stibnite Sb2S3 (Pnma), Ge on Sb's site, on the 4c site with 5 S neighbours at a mean 2.70 Å, in the growth that favours it most, with chemical potentials relative to the elements of -0.14 eV for Ge and 0 eV for Sb; r2SCAN+rVV10 with HSE06 band edges (remark: not checked against measurements); defect formation energy ΔH_D,q (q = +1, E_F = E_V): 0.04 eV; defect formation energy ΔH_D,q (q = 0, E_F = E_V): 0.92 eV; defect formation energy ΔH_D,q (q = -1, E_F = E_V): 1.39 eV; defect formation energy E^f for a mid-gap Fermi level: 0.47 eV
ceria (CeO2) (Fm-3m), interstitial K, in the growth that favours it most, with chemical potentials relative to the elements of -0.71 eV for K; r2SCAN with HSE06 band edges (remark: a lower state may be missing; not checked against measurements); defect formation energy ΔH_D,q (q = +1, E_F = E_V): 0.79 eV; defect formation energy E^f for a mid-gap Fermi level: 2.60 eV